Calculated properties

We ran r2SCAN on r2SCAN+rVV10 geometries on a surface Si atom (bonded to 2 Ge, and to 2 O of the adsorbate; 1.2 Å below the adsorbate-free surface's top heavy atom) beside intact adsorbed RuO4 on (2×1)-reconstructed Si0.5Ge0.5(100) with each dimer atom capped by a single Cl (surface coverage 0.82 nm⁻²) (remark: one random arrangement of the alloy; at best metastable, as a reacted form is lower; a bond of the surface opens) and found that its ground-state QTAIM charge of Si is 1.80 e and its Bader charge of Si with the core hole (hole charge included) is 1.33 e.